According to PBEsol, monoclinic GaAl₄P₅ (Cm, #8) has a cell length a of 12.82 Å, a unit cell dimension b of 3.865 Å, a lattice constant c of 9.465 Å, a crystal density of 2.707 g/cm^3, an average nearest-neighbor distance of 2.365 Å and a β (conventional cell) of 119.5 °.
According to LDA, tetragonal SrPbSnTiO₆ (I4̄, #82) (biaxially strained by -1.5% in the (100) plane) has an elastic strain energy of 6.279 meV per atom and a mean biaxial stress (tension positive) of -5.399 GPa.
According to PET-OMAD-S+D3(BJ) (machine-learned potential), trigonal Zn₂PCl (P3m1, #156) has a GH of 17.12 GPa, a VRH-averaged elastic modulus E of 45.65 GPa, a single-crystal elastic constant C11 of 106.8 GPa, a single-crystal elastic constant C12 of 59.03 GPa, a single-crystal elastic constant C13 of 15.47 GPa and a single-crystal elastic constant C33 of 57.26 GPa.
At the PBEsol level, orthorhombic HfTa₂W₂C₅ (Imm2, #44) (under uniaxial strain of +1.2% in the [010] direction) shows an electronic density of states near the Fermi level (within about 0.2 eV) of 0.400 states/eV per atom, an elastic strain energy of 3.005 meV per atom and a uniaxial stress (+ tensile, − compressive) of 7.383 GPa.
At the SevenNet-l3i5 (machine-learned potential) level, monoclinic Cu₂SnS₃ (Cm, #8) (under uniaxial strain of -2% in the [100] direction) shows an elastic strain energy of 1.351 meV per atom and a uniaxial stress (+ tensile, − compressive) of -1.030 GPa.
According to PBE, orthorhombic SnGeO₄ (Pmn2₁, #31) (under uniaxial strain of +1% in the [100] direction) has a mean atomic volume of 11.1 Å³ per atom.
At the PET-OMat-S (machine-learned potential) level, BAlP2 (P-4m2) (+3% shear strain between [110] and [001]) (remark: without LO-TO splitting) shows a maximum zone-center phonon frequency (no LO-TO splitting) of 667 1/cm.
According to r2SCAN, triclinic InGa₃Al₂P₂As₄ (P1, #1) (under uniaxial strain of -2% in the [100] direction) has a theoretical lowest direct band-gap energy E_dir of 1.495 eV.
At the PBE level, triclinic Na₄SnO₄ (P1̄, #2) (under uniaxial strain of +1% in the [001] direction) (remark: doubtful) shows a reciprocal of the direction-averaged inverse hole effective mass of 7.569 m_e.
At the PBE level, CrPtS4 (P2/m) (-0.75% uniaxial strain along [001]) shows an electronic density of states near the Fermi level (within about 0.2 eV) of 0.432 states/eV per atom, a spin polarization near EF of 31.21 % and a largest single-site spin moment (m_max) of 2.928 μB.
At the PBE level, WAl4 (I4/m) (+2.4% biaxial strain in the (100) plane, other dimensions held) shows an average nearest-neighbor distance of 2.702 Å, a minimum first-shell distance around Al of 2.664 Å and a largest Al–ligand distance in the first coordination shell of 3.121 Å.
According to PBEsol, trigonal MoSi₂C₃ (P3m1, #156) (remark: doubtful: the average over energy may be far from the value at the Fermi level itself, and can even change the other way) has an electronic density of states near the Fermi level (within about 0.4 eV) of 0.360 states/eV per atom.
At the MACE-MPA-0 (machine-learned potential) level, trigonal Cd₃ZnSe₄ (P3m1, #156) shows a mean atomic volume of 28.6 Å³ per atom.
According to r²SCAN+rVV10, orthorhombic FeRhPtAl (Pmmm, #47) (at 3 GPa) has an electronic density of states near the Fermi level (within about 0.2 eV) of 0.598 states/eV per atom, a ⟨vF⟩ of 3.375 10⁵ m/s, a spin polarization near EF of -72.62 % and a largest single-site spin moment (m_max) of 3.240 μB.
According to revTPSS, rhombohedral TiHfCN (R3m, #160) (in the unit cell of TiTaCN) has an electronic density of states near the Fermi level (within about 0.2 eV) of 0.279 states/eV per atom and a ⟨vF⟩ of 7.101 10⁵ m/s.
According to PBE, a sheet of PtSe2 (-2.4% uniaxial strain in its plane, at right angles to a shortest lattice vector) has an E_vac − E_CBM of 4.35 eV.
According to LDA, hexagonal CrWN₂ (P6̄m2, #187) has an electronic density of states near the Fermi level (within about 0.2 eV) of 0.794 states/eV per atom, a ⟨vF⟩ of 3.447 10⁵ m/s and a largest single-site spin moment (m_max) of 0.000 μB.
At the PET-OMat-S (machine-learned potential) level, rhombohedral PrY (R3̄m, #166) (remark: not the ground state) shows a single-crystal elastic constant C44 of 17.56 GPa, a Voigt-Reuss-Hill Poisson ratio ν_VRH of 0.275, a longitudinal acoustic velocity (polycrystalline average) of 3.217 km/s, a polycrystalline shear wave velocity of 1.792 km/s and an elastic-constant Debye temperature TD of 183.2 K.
According to PBE, hexagonal CoFe (P6̄m2, #187) (remark: doubtful: it includes the strain energy of another functional's geometry) has a formation energy from the elements of 0.19 eV/atom.
At the MACE-MPA-0 (machine-learned potential) level, rhombohedral Mn₂Co₄GaSi (R3̄m, #166) shows a bulk modulus of 186 GPa.
At the GLLB-SC level, monoclinic CdSnI₄ (C2/m, #12) shows an electron effective mass m* of 0.80 m_e.
According to PBEsol, orthorhombic Ag₂CuSn (Pmn2₁, #31) (biaxially strained by -1.5% in the (001) plane) has an electronic density of states near the Fermi level (within about 0.2 eV) of 0.260 states/eV per atom, an elastic strain energy of 3.044 meV per atom and a mean biaxial stress (tension positive) of -1.814 GPa.
At the GFN1-xTB (tight binding) level, trigonal SnGeSi₄ (P3m1, #156) (under uniaxial strain of -1.5% in the [11̄00] direction) (remark: without LO-TO splitting) shows a maximum zone-center phonon frequency (no LO-TO splitting) of 437 1/cm.
At the PBEsol level, perovskite-type RbNbO3 (Amm2) (+1.2% uniaxial strain along [001]) shows an elastic strain energy of 0.683 meV per atom and a uniaxial stress (+ tensile, − compressive) of 1.624 GPa.
According to RPBE, AuBi2Sb2 (Aea2) (on the lattice of AuSn2Sb2) (remark: doubtful) has an electronic density of states near the Fermi level (within about 0.2 eV) of 0.480 states/eV per atom.
At the SCAN level, cubic Zr₃N₄ (I4̄3d, #220) shows a theoretical lowest direct band-gap energy E_dir of 2.038 eV. Experimentally, Zr3N4 (cubic (c-Zr3N4), I-43d) has a band gap of 1.6 eV.
According to CHGNet 0.3.0 (machine-learned potential), cubic Ca₃In (Fm3̄m, #225) (biaxially strained by +1.5% in the (111) plane) has an elastic strain energy of 2.054 meV per atom and a mean biaxial stress (tension positive) of 0.617 GPa.
At the PBE level, monoclinic CoNiGeSi (P2₁, #4) shows an electronic density of states near the Fermi level (within about 0.2 eV) of 0.471 states/eV per atom.
According to PBE, Ru2Co2NiSi10 (R3m) has an electronic density of states near the Fermi level (within about 0.4 eV) of 0.353 states/eV per atom.
At the PBE+D3(BJ) level, orthorhombic NbWS₃Te (Pmm2, #25) (under uniaxial strain of +0.8% in the [001] direction) shows a mean atomic volume of 19.7 Å³ per atom.
At the revPBE level, orthorhombic Ga₂AlP₃ (Cmc2₁, #36) (biaxially strained by +0.8% in the (100) plane) (remark: doubtful: the k-points may have missed a band edge, or a crossing of bands) shows an electron effective mass m* of 0.34 m_e.
According to GFN1-xTB (tight binding), lonsdaleite-type Sn has a single-crystal elastic constant C44 of 17.63 GPa.